Sc2InGa3N6 (P-3m1, no. 164) by GGA-PBEsol -> K0 212 GPa
YSc2Rh3 (P4/mmm, no. 123) by GGA-PBEsol -> K0 141 GPa
WPd3In2 (P4/mmm, no. 123) by HSE06 -> K0 168 GPa
CaInGeH (P3m1, no. 156) by GGA-PBEsol -> K0 48 GPa
Ta2VC2Si (I4mm, no. 107) by GGA-PBEsol -> K0 212 GPa
Sr2SeF2 (I4/mmm, no. 139) by LDA -> K0 62 GPa
CdSnGeZnS4 (Pm) by GGA-PBEsol -> K0 30 GPa
PdNiIn2 (Fm-3m, no. 225) by PET-OMAD-S (machine-learned potential) -> K0 127 GPa
Ba2Zn4Al2SiGe (Amm2) by HSE06 -> K0 54 GPa
Cd2HgZnSe4 (I-4, no. 82) by MACE-MPA-0 (machine-learned potential) -> K0 43 GPa
TlCdFCl2 (P21/m) by rVV10 -> K0 24 GPa
Ta2Sn (I4/mmm, no. 139) by r²SCAN -> K0 177 GPa